{"compound": "WTe2", "space_group": "R3m", "system": "-1.5% biaxial strain in the (0001) plane", "method": "HSE", "calculated E_gap [eV]": 1.37, "expt.": "WTe2 (1T', 6-layer polytype): band gap 0.06 eV (quantum spin Hall monolayer on bilayer graphene/6H-SiC, scanning tunneling spectroscopy)"}